1. bare Cu(111), ordered monolayer of the phosphonic acid C10H6F17O3P (R-PO(OH)2 → RPO3H* + ½ H2, R = 1H,1H,2H,2H-perfluorodecyl), 3.04 molecules per nm², 1 per cell: rev-vdW-DF2 (remark: this kind of calculation missed its lab check) coating thickness t (highest atom of the surface before coating to highest atom of the monolayer, H ignored) 14.5 Å
2. bare α-Al2O3(0001), ordered monolayer of the carboxylic acid C12H24O2 (R-COOH → RCOO* + H*, R = undecyl, H* on a surface anion), 2.56 molecules per nm², 1 per cell: rev-vdW-DF2 (remark: this kind of calculation missed its lab check) coating thickness t (highest atom of the surface before coating to highest atom of the monolayer, H ignored) 9.7 Å
3. bare rutile TiO2(110), ordered monolayer of the thiol C12H26S (R-SH → RS* + H*, R = dodecyl, H* on a surface anion), 2.61 molecules per nm², 1 per cell: rev-vdW-DF2 (remark: this kind of calculation missed its lab check; sensitive to the slab's thickness) coating thickness t (highest atom of the surface before coating to highest atom of the monolayer, H ignored) 8.0 Å
4. bare m-HfO2(001) surface, ordered monolayer of the sulfonic acid C8H18O3S (R-SO3H → RSO3* + H*, R = octyl, H* on a surface anion), surface density 3.79 molecules per nm², 1 in each cell: rev-vdW-DF2 (remark: this kind of calculation missed its lab check) coating thickness t (highest atom of the surface before coating to highest atom of the monolayer, H ignored) 8.8 Å